Computed values

c-Si, complex formed by the Mn interstitial and Ga on a lattice site, charge +1, spin 5/2, about C3v symmetry, nucleus: Si with 4 Si at 2.35 to 2.36 Å, 4.48 Å from the atom with the most spin, mean of 6 alike | r2SCAN on HSE06 geometries | N↑ − N↓ in the atom's Voronoi cell: 0.008 electrons
zinc-blende InP (F-43m), In on P's site, charge +2, spin 1, about C3v symmetry, nucleus: In with 4 In at 2.85 to 3.34 Å, part of the defect and with the most spin | hybrid DFT (HSE06) (remark: the ground state is unsure) | N↑ − N↓ in the atom's Voronoi cell: 0.647 electrons | integrated s spin density inside the atomic PAW sphere: 0.003 electrons | p-orbital spin population in the atom's PAW sphere: 0.590 electrons | d-orbital spin population in the atom's PAW sphere: 0.017 electrons